First-principles data

r²SCAN run on Dy4NiGa12 (space group Im-3m, #229) finished: electrons per atom (filled shells, Dy 5d) = 2.4, band centre from the Fermi level (filled shells, Dy 5d) = -2.89 eV, electrons per atom (filled shells, Ni 3d) = 8.9, band centre from the Fermi level (filled shells, Ni 3d) = -2.35 eV, electrons per atom (filled shells, Ga 4s) = 1.1, band centre from the Fermi level (filled shells, Ga 4s) = -6.45 eV
r2SCAN+U run on Fe2Ti3V(PO4)6 (space group P1, #1) finished: distance to the next valence band of its spin = 0.85 eV, distance to the valence top of the other spin = 2.51 eV